Simulation summary

## Na2Cu2Si4O11·2H2O in P-1, triclinic
r2SCAN shifted to the HSE06 gap results
E_onset (direct absorption, α = 1/μm): 4.51 eV
calculated offset of the absorption onset above the band gap: 0.01 eV
E_onset (direct absorption, α = 10/μm): 4.53 eV
direct optical absorption coefficient α at λ = 589 nm: 0.00 per μm
photovoltaic efficiency limit of a 0.5 μm film from direct optical transitions: 0.0 %

## RbCrV2O7 in P2/c, monoclinic
r2SCAN+U shifted to the HSE06 gap results
E_onset (direct absorption, α = 1/μm): 3.39 eV
calculated offset of the absorption onset above the band gap: 0.27 eV
E_onset (direct absorption, α = 10/μm): 3.50 eV
direct optical absorption coefficient α at λ = 589 nm: 0.00 per μm
photovoltaic efficiency limit of a 0.5 μm film from direct optical transitions: 1.7 %

## ScAsO4 in Cmcm, orthorhombic
r2SCAN shifted to the HSE06 gap results
E_onset (direct absorption, α = 1/μm): 6.11 eV
calculated offset of the absorption onset above the band gap: 1.11 eV
E_onset (direct absorption, α = 10/μm): 6.68 eV
direct optical absorption coefficient α at λ = 589 nm: 0.00 per μm
photovoltaic efficiency limit of a 0.5 μm film from direct optical transitions: 0.0 %

## Am4Zr3TiO14 in R-3m
r2SCAN shifted to the HSE06 gap results
E_onset (direct absorption, α = 1/μm): 3.10 eV
calculated offset of the absorption onset above the band gap: 0.15 eV
E_onset (direct absorption, α = 10/μm): 3.24 eV
direct optical absorption coefficient α at λ = 589 nm: 0.00 per μm
photovoltaic efficiency limit of a 0.5 μm film from direct optical transitions: 3.6 %

## Ca2CuO2Cl in R-3m, rhombohedral
r2SCAN shifted to the HSE06 gap results
E_onset (direct absorption, α = 1/μm): 4.31 eV
calculated offset of the absorption onset above the band gap: 0.09 eV
E_onset (direct absorption, α = 10/μm): 4.37 eV
direct optical absorption coefficient α at λ = 589 nm: 0.00 per μm
photovoltaic efficiency limit of a 0.5 μm film from direct optical transitions: 0.0 %

## Gd(HF)(BF4)2F in P2_1/m, monoclinic
r2SCAN shifted to the HSE06 gap results
E_onset (direct absorption, α = 1/μm): 9.58 eV
calculated offset of the absorption onset above the band gap: 0.10 eV
E_onset (direct absorption, α = 10/μm): 12.34 eV
direct optical absorption coefficient α at λ = 589 nm: 0.00 per μm
photovoltaic efficiency limit of a 0.5 μm film from direct optical transitions: 0.0 %

## Li4CoO4 in P-1
r2SCAN+U shifted to the HSE06 gap results
E_onset (direct absorption, α = 1/μm): 3.09 eV
calculated offset of the absorption onset above the band gap: 0.07 eV
E_onset (direct absorption, α = 10/μm): 3.29 eV
direct optical absorption coefficient α at λ = 589 nm: 0.00 per μm
photovoltaic efficiency limit of a 0.5 μm film from direct optical transitions: 3.5 %

## BaSrMo2O8 in I-4m2
r2SCAN shifted to the HSE06 gap results
E_onset (direct absorption, α = 1/μm): 5.53 eV
calculated offset of the absorption onset above the band gap: 0.12 eV
E_onset (direct absorption, α = 10/μm): 5.89 eV
direct optical absorption coefficient α at λ = 589 nm: 0.00 per μm
photovoltaic efficiency limit of a 0.5 μm film from direct optical transitions: 0.0 %